Computed values

We ran ωB97X-D3(BJ) on gaseous Zn(SH)⁺ (singlet, cation of: (sulfanyl)zinc) and found that its ZPVE is 0.240 eV.

When gaseous Ni(O)H⁺ (triplet, rearranged, cation of: hydridooxonickel) is calculated with ωB97X-D3(BJ), the ZPVE is 0.319 eV.

We ran ωB97X-D3(BJ) on gaseous RuO3⁻ (doublet, anion of: ruthenium trioxide) and found that its ZPVE is 0.202 eV.

When gaseous Mg(O2CH)2⁺ (doublet, rearranged, cation of: bis(formato)magnesium) is calculated with ωB97X-D3(BJ), the ZPVE is 1.252 eV.

When gaseous ReOBr (name: bromooxorhenium) is calculated with ωB97X-D3(BJ), the ZPVE is 0.094 eV.

We ran ωB97X-D3(BJ) on gaseous MoCl4(OMe)⁻ (triplet, anion of: tetrachloro(methoxo)molybdenum) and found that its ZPVE is 1.289 eV.

We ran ωB97X-D3(BJ) on gaseous Zn(nPr)⁻ (singlet, anion of: propylzinc) and found that its ZPVE is 2.463 eV.

We ran ωB97X-D3(BJ) on gaseous Al(iPr)Cl (name: chloro(isopropyl)aluminium) and found that its ZPVE is 2.580 eV.

We ran ωB97X-D3(BJ) on gaseous Ti(NMe2)2(OH)2 (name: bis(dimethylamido)dihydroxotitanium) and found that its ZPVE is 5.175 eV.

We ran ωB97X-D3(BJ) on gaseous Zr(SH)⁺ (triplet, cation of: (sulfanyl)zirconium) and found that its ZPVE is 0.218 eV.

When gaseous C2H5Br (name: bromoethane) is calculated with ωB97X-D3(BJ), the ZPVE is 1.814 eV, the harmonic frequency of the softest vibrational mode is 260 cm^-1 and the highest harmonic vibrational frequency is 3190 cm^-1.

When gaseous Ru(allyl)(cod) (name: (allyl)(1,5-cyclooctadiene)ruthenium) is calculated with ωB97X-D3(BJ), the ZPVE is 6.931 eV.